First-principles data

SrLaCo in Cmcm, (100) surface, 5.9 Å film by DFT (r2SCAN) (remark: doubtful: a label or description may not fit the structure that was computed) => magnetic moment 0.3 μB/atom
TiIrCoSi in F-43m by r2SCAN+SOC (remark: not the ground state) => magnetic moment 0.5 μB/atom
Mn$_3$Pd$_7$ in C2/m by DFT (PBEsol) (remark: not the ground state) => magnetic moment 1.3 μB/atom
ZrCoC in P$\bar{6}$2m by r2SCAN+SOC => magnetic moment 0.4 μB/atom
BaCoGe in P4/nmm, (101) surface, 14.8-Å-thick slab by DFT (PBEsol) => magnetic moment 0.0 μB/atom
Rh$_6$NiAl$_5$ in Cmmm, (010) surface, 18.8-Å-thick slab by DFT (LDA) => magnetic moment 0.1 μB/atom
NiCr$_2$S$_4$ in C2/m, (001) surface, 10.3-Å-thick slab by DFT (r2SCAN) (remark: doubtful) => magnetic moment 0.6 μB/atom
TiFe$_3$Al$_2$ in P4/mmm by HISS => magnetic moment 0.4 μB/atom
Tl$_2$MnSiSe$_4$ in I$\bar{4}$2m, (100) surface, 11.9-Å-thick slab by HISS (remark: not the ground state) => magnetic moment 0.6 μB/atom
FeCo3Ni12 in Amm2 by DFT (r2SCAN) => magnetic moment 1.1 μB/atom
MnCu2Zn6 in C2/m by r2SCAN+rVV10 (remark: not the ground state) => magnetic moment 0.4 μB/atom
Ti$_5$TaCo$_6$, (010) thin film, ~12 Å slab cut parallel to the {110} planes of the cubic parent structure by DFT (PBEsol) => magnetic moment 0.2 μB/atom
Sc$_2$Co$_3$Si in P6$_3$/mmc, (10$\bar{1}$0) surface, 4.3-Å-thick slab by PBEsol+SOC => magnetic moment 0.3 μB/atom
WCo$_5$Pt$_6$ in Cmmm, (010) surface, 17.0-Å-thick slab by r2SCAN+rVV10 => magnetic moment 0.9 μB/atom
K4CuP2 in R-3m by DFT (PBEsol) => magnetic moment 0.1 μB/atom
Pb$_2$TaRuO$_6$ in R$\bar{3}$, (11$\bar{2}$0) surface, 8.5-Å-thick slab by DFT (r2SCAN) => magnetic moment 0.1 μB/atom